| Formula | Symmetry | Method | Calculated E_g [eV] |
|---|---|---|---|
| Cu2InBS4 | I-4 | DD-r2SCANH | 2.51 |